Calculated properties

Task: estimate the DFT (r2SCAN) result for orthorhombic TiTaP in Pnma, #62.
Answer: lightness (L*) 79, a* 0.00, yellowness (b*) 3 and colour coordinate C* (CIELAB) 3

Task: estimate the DFT (r2SCAN) result for orthorhombic Mg11Cu4Zn9 in Cmmm, #65.
Answer: lightness (L*) 93, a* -1, yellowness (b*) 1 and colour coordinate C* (CIELAB) 2

Task: estimate the DFT (r2SCAN) result for Sc3Pd2Ge4 in C2/m.
Answer: lightness (L*) 77, a* -2, yellowness (b*) 3 and colour coordinate C* (CIELAB) 3

Task: estimate the DFT (r2SCAN) result for monoclinic Sc2HfZr6 in C2/m, #12.
Answer: lightness (L*) 81, a* 0.00, yellowness (b*) 3 and colour coordinate C* (CIELAB) 3

Task: estimate the DFT (r2SCAN) result for ScTiNiCu in F-43m.
Answer: lightness (L*) 67, a* 13, yellowness (b*) -4 and colour coordinate C* (CIELAB) 13

Task: estimate the r2SCAN+rVV10 result for monoclinic Ba4IrAuI2 in P2/m, #10.
Answer: lightness (L*) 53, a* 3, yellowness (b*) -7 and colour coordinate C* (CIELAB) 7

Task: estimate the DFT (r2SCAN) result for tetragonal Y4ZnIn3 in P4/mmm, #123.
Answer: lightness (L*) 80, a* 0.00, yellowness (b*) -2 and colour coordinate C* (CIELAB) 2

Q: What does r2SCAN+rVV10 give for monoclinic Y2ScZrSb4 in P2/m, #10?
A: The lightness (L*) is 72, the a* is -1, the yellowness (b*) is 3 and the colour coordinate C* (CIELAB) is 4.

Q: What does DFT (r2SCAN) give for cubic Eu2CdTl in Fm-3m, #225?
A: The lightness (L*) is 80, the a* is -1, the yellowness (b*) is -3 and the colour coordinate C* (CIELAB) is 4.

Q: What does DFT (r2SCAN) give for trigonal SrSnGe in P3m1, #156?
A: The lightness (L*) is 76, the a* is -2, the yellowness (b*) is 0.00 and the colour coordinate C* (CIELAB) is 2.

Q: What does DFT (r2SCAN) give for tetragonal Sc4Ge2N in I4/mmm, #139?
A: The lightness (L*) is 73, the a* is -1, the yellowness (b*) is 7 and the colour coordinate C* (CIELAB) is 7.

Q: What does DFT (r2SCAN) give for monoclinic Au2GaBi2 in C2/m, #12?
A: The lightness (L*) is 88, the a* is 0.00, the yellowness (b*) is 0.00 and the colour coordinate C* (CIELAB) is 0.00.